| Compound | Symmetry | Theory | Remark | Mixing enthalpy (reference states: Zr and Ti, both in space group P63/mmc) [meV atom⁻¹] |
|---|---|---|---|---|
| TiZr | C2/m | WC | doubtful: it includes the strain energy of another functional's geometry | 56.00 |